formula  space group  system  method  remark  result
HfNi$_{2}$Cu  I4/mmm  point defect Zr$_\text{Hf}$, 1 of 8 replaced  AM05  doubtful: it includes the strain energy of another functional's geometry  energy of substitution 0.22 eV
Co$_{3}$Ga$_{2}$Ge$_{2}$  Immm  (1 0 0) face, 9.7 Å thick layer  DFT-PBEsol  -  density of states N(E) averaged over approximately E$_{F}$ ± 0.2 eV 0.756 states/eV per atom
NiAs-type aluminum monophosphide  P6$_{3}$/mmc  point defect Si$_\text{P}$, 1 of 24 replaced  DFT-r2SCAN  -  energy of substitution 2.11 eV
ScCoFeGe2  I-4m2  -  SevenNet-l3i5 (machine-learned potential)  -  arithmetic mean of the Voigt and Reuss shear moduli 33.63 GPa; E$_{VRH}$ 92.71 GPa; elastic stiffness constant C$_{11}$ 149.6 GPa; elastic stiffness constant C$_{12}$ 113.7 GPa; elastic stiffness constant C$_{13}$ 111.0 GPa; elastic stiffness constant C$_{33}$ 177.7 GPa
TiCu$_{6}$GeSe$_{8}$  I-4m2  -  DFT-HSE06  -  density of states N(E) averaged over approximately E$_{F}$ ± 0.4 eV 0.466 states/eV per atom
C14 TaCo2  P63/mmc  Mn substituting for Ta, 1 in 12  DFT-r2SCAN  -  lattice parameter a 4.766 Å; lattice parameter c 7.780 Å; avg. dopant–NN distance (16 neighbors) 2.799 Å; change in cell volume per atom -0.565 %
MgCd$_{3}$Se$_{2}$Te$_{2}$  Cm  -  B3PW91  -  theoretical E$_{gap}$ 1.98 eV
tantalum diboride (TaB$_{2}$)  I4$_{1}$/amd  (1 0 0) face, 9.5 Å thick layer  DFT-HSE06  -  density of states N(E) averaged over approximately E$_{F}$ ± 0.2 eV 0.180 states/eV per atom